Task: estimate the r²SCAN result for FeRuTiGe [F4̄3m, #216] (+3% [001] uniaxial strain).
Answer: strain energy 11.24 meV/atom and uniaxial stress (tension positive) 9.105 GPa

Q: What does r²SCAN+SOC give for NbMoPt4 [Pmmm]?
A: The V/N is 15.4 A^3/atom.

Q: What does HSE give for AsTe [I4/mmm, #139]?
A: The formation enthalpy is 0.14 eV/atom.

Task: estimate the WC result for TcRbF₆ [Fm3̄m, #225] ((110) plane strained biaxially by +3%) (remark: doubtful: the average over energy may be far from the value at the Fermi level itself, and can even change the other way).
Answer: mean density of states in a window of roughly ±0.2 eV centred on E_F 2.088 states/eV per atom